DFT results

ScMn2Al5 (space group I4/mmm), neutral Al-on-Sc antisite, 32-atom cell, from the pure elements | WC (remark: doubtful: it includes the strain energy of another functional's geometry) | formation energy 2.62 eV
MgAg6Al (space group P-6m2, #187), point defect V_Ag^{0} (site 1 of 2), 24-atom supercell, elemental reference states | r2SCAN meta-GGA | formation energy 0.77 eV
Ni3AuO (space group Pm-3m, #221), point defect Ni_Au^{0}, 35-atom supercell, elemental reference states | DFT (PBEsol) | formation energy 1.03 eV
In4AsSb3 (space group Pm, #6), point defect V_As^{0}, 32-atom supercell, elemental reference states | r2SCAN+SOC (remark: doubtful: it includes the strain energy of another functional's geometry) | formation energy 2.74 eV
TaNi7 (space group P-6m2, #187), point defect N_i^{0}, 24-atom supercell, Ta-rich conditions | PET-OMAD-S (machine-learned potential) | formation energy 0.05 eV
Fe3Co2 (space group I4/mmm, #139), point defect Co_Fe^{0} (next to 8 Co), 25-atom supercell, Fe-rich conditions | r2SCAN meta-GGA | formation energy 1.04 eV
Mg5Rh6Sn (space group C2/m, #12), point defect C_i^{0}, 36-atom supercell, elemental reference states | r2SCAN meta-GGA | formation energy 1.77 eV
scheelite-type ScVO4 (space group I41/a, #88), point defect v_O^{0}, 24-atom supercell, elemental reference states | optB88-vdW (remark: doubtful: it includes the strain energy of another functional's geometry) | formation energy 4.91 eV